First-principles data

ilmenite-type zinc metagermanate by HSE06@PBE -> calculated energy band gap 3.86 eV
Bi2Sb2Te5Se (Pm) by PBE+D3(BJ) -> calculated energy band gap 0.18 eV
PdNi5 (P2/m), (001) surface, 18.3 Å film by vdW-DF-cx -> calculated energy band gap 0.00 eV
Ga3P2As (Imm2), (0 1 0) facet, d_slab = 17.5 Å by HSE06@PBE -> calculated energy band gap 1.49 eV
wurtzite boron phosphide, (10-10) facet, d_slab = 11.0 Å by TPSS -> calculated energy band gap 0.56 eV; vs experiment: bulk BP (F-43m): band gap = 2.02 eV
fluorite-type cobalt disilicide (Fm-3m), (1 1 0) facet, d_slab = 15.0 Å by DFT-PBE -> calculated energy band gap 0.00 eV
diamond (carbon), (1 1 0) facet, film thickness: 5.0 Å, termination: H by DFT-PBEsol -> calculated energy band gap 2.36 eV; vs experiment: bulk C (diamond, Fd-3m): band gap = 5.48 eV (CVD)
Na2HgSI (P4/mmm) by WC -> calculated energy band gap 0.00 eV
CoCuSi2 (Pmc21), (0 1 0) facet, d_slab = 11.3 Å by AM05 -> calculated energy band gap 0.00 eV
Pb4SnS2Te3 (R-3m), (11-20) facet, d_slab = 4.4 Å by HSE03 -> calculated energy band gap 1.64 eV
magnesium acetylide (I4/mmm), (0 0 1) facet, d_slab = 14.1 Å by HSE06@PBE -> calculated energy band gap 3.46 eV
H4MnO2BrCl (Cm) by HSEsol (remark: not the ground state) -> calculated energy band gap 4.55 eV